First-principles data

[a learned potential] beta-PbO in Pbcm: MLIP-relaxed energy of the most stable alternative polymorph from a structure search relative to the MLIP-relaxed crystal = -4 meV/atom
[a learned potential] rhombohedral Zn3Fe in R-3m: MLIP-relaxed energy of the most stable alternative polymorph from a structure search relative to the MLIP-relaxed crystal = -25 meV/atom